First-principles data

[PBEsol ΔSCF on r²SCAN+rVV10 geometries] dehydrated amorphous SiO₂ surface exposing strained silicon atoms and bearing 1.4 free OH groups per square nanometer, surface Si atom (bonded to 4 O, and to C of the adsorbate; 1.4 Å below the adsorbate-free surface's top heavy atom) beside intact adsorbed (benzene)(1,3-cyclohexadiene)ruthenium, 0.69 nm⁻² coverage (remark: its lab check passed, but had no case like this; one small patch, and a learned potential made the glass; the surface is metastable, as it has a lower form): Si 2p3/2 BE (vs. E_vac of the adsorbate-free surface, one-point calibration to experiment) = 108.07 eV, Si 2p3/2 relative binding energy (substrate line set to zero) = -0.51 eV
[r²SCAN molecular dynamics] amorphous HfO₂ slab, bare before O was replaced by 2 Cl at 2.5 per nm², recoil ejection of HfCl4 from the surface, HfCl₄ kicked as a unit along the outward surface normal, shared ligands included, bound by 2 Hf-O and 4 Cl-Hf bonds, Hf 2.38 Å below the topmost atom, 1.19 nm² supercell, T = 0 K (remark: not checked against measurements; may be off, as the trajectory didn't conserve energy well; a learned potential made the glass; the threshold for a recoil of one of its atoms alone could be quite different): critical recoil energy = 12.3 eV, threshold recoil energy normalized to the frozen-atom removal energy = 0.87